DFT results

I₂K₂ORb₂ (I4/mmm), F dopant on an O site (F_{O})
functional: r2SCAN+rVV10 with HSE06 band edges
remark: further charges may be stable
charge-state transition level (0/+) referenced to the VBM: 2.30 eV
charge-state transition level (0/+) under the CBM: 0.14 eV

ClO₃SeSm (Pnma), H interstitial (Hᵢ)
functional: r2SCAN with HSE06 band edges
0–0 transition energy for hole capture starting from charge state 0: 3.51 eV
lattice relaxation energy for hole capture by the 0 charge state: 1.87 eV
average phonon energy for hole capture in charge state 0: 43 meV
lower bound on the HR factor for hole capture at charge 0: 43.2
ΔEb (classical, nonradiative hole capture, q = 0): 0.36 eV
photoluminescence peak energy for radiative recombination of a valence-band hole with the defect in charge state 0: 1.65 eV